compound; symmetry; method; remark; result
CsSmSe2; R-3m; r2SCAN+rVV10; 4f moments left out; net spin moment 0.00 μ_B/atom
NaSmAu5Al6; I4mm; r2SCAN; -; "density ρ 8.61 g cm⁻³; energy above the convex hull of competing phases 34 meV/atom; DOS(E_F) 0.38 per eV per atom"
cubic VRu2Sb; Fm-3m, #225; r2SCAN; -; net spin moment 0.00 μ_B/atom
Cu2MoO5; C2/m; r2SCAN; -; "stabilisation energy of spiral magnetic order with respect to the lowest-energy collinear order 0.0 meV per magnetic atom; magnitude of the spin-spiral wave vector q 0 ° per nm; departure from collinearity between the closest mutually rotated neighbouring moments in the spiral 0.00 deg; relative reduction in the energy cost of a spin twist due to competing magnetic couplings 5 %"
Sr2Ga2TiTa2O10; Imm2; r2SCAN; -; ΔE_f -2.82 eV atom⁻¹
monoclinic SnTiFeO6; Cm, #8; r2SCAN+U+rVV10; -; mean atomic volume 12.4 A^3/atom
Mo3PN4; R3m; r2SCAN+rVV10; -; ΔE_f -0.62 eV atom⁻¹
orthorhombic CaCl2; Pbcn, #60; diffusion Monte Carlo on cohesion (with LDA's fixed nodes, against r2SCAN); -; diffusion Monte Carlo correction to the cohesive energy 0.00 eV atom⁻¹
monoclinic V3Al4MgB4O16; P21/m, #11; r2SCAN+U; -; bulk elastic modulus 187 GPa
monoclinic PdBiLaS5; P21/c, #14; r2SCAN+rVV10; -; ΔE_f -1.01 eV atom⁻¹
hexagonal CoVB4; P6/mmm, #191; r2SCAN; -; mean atomic volume 7.5 A^3/atom
Mg3SbP; Pba2; r2SCAN+rVV10; -; net spin moment 0.00 μ_B/atom
tetragonal VCrOI2; P42/mmc, #131; r2SCAN; -; altermagnetic (AM) stabilisation energy ΔE = min(E_non-AM) − min(E_AM) -0.4 meV per magnetic atom
MgRu2Se5; P63/mmc; r2SCAN+rVV10; -; theoretical E_gap 0.00 eV
ScC3Bi4; P3; r2SCAN+rVV10; -; DOS(E_F) 0.17 per eV per atom
orthorhombic BiAuLi2(010) surface; Pnma, #62; r2SCAN+D4; -; surface energy γ 0.58 J/m^2